{"formula": "InS", "sg": "P-6m2", "xc": "r2SCAN + SOC", "undoped conductivity over relaxation time (a, 600 K) [×10¹⁸ per Ω m s]": 1.6e-05, "undoped conductivity over relaxation time (c, 600 K) [×10¹⁸ per Ω m s]": 3.4e-05}
{"formula": "BaAgBiSe3", "sg": "P21/m", "xc": "HSE06 + SOC", "undoped conductivity over relaxation time (third, 900 K) [×10¹⁸ per Ω m s]": 0.0011}